First-principles data

PET-OMat-S+D3(BJ) (machine-learned potential) gives Al$_2$As$_3$In$_3$Sb$_2$ (space group R3m) a formation enthalpy of -0.13 eV per atom.
OFR2 predicts that InLuMg$_2$Y$_2$ (space group P$\bar{3}$m1) (under biaxial strain of -1.5% in the (0001) plane) has an atomic volume of 24.9 Å³ per atom.